Calculations on a two-dimensional structure of NiCoO4 (+1% uniaxial strain along the shortest lattice vector) with HSE06 yield a net magnetic moment of 0.17 μB per atom. With r2SCAN, we obtain for CoCa2F6 (#64) a net magnetic moment of 0.33 μB per atom.